Crystal	Symmetry	Functional	G [GPa]	Young's modulus (Y) [GPa]
TaFeRuIn	F-43m	r2SCAN+rVV10	79	205
Tl4Ge8S3	P-3m1	r2SCAN+rVV10	24	59
HgPtTe2Cl2	P3121	r2SCAN+rVV10	15	37
LuSc2N2	P-3m1	r2SCAN+D4	79	197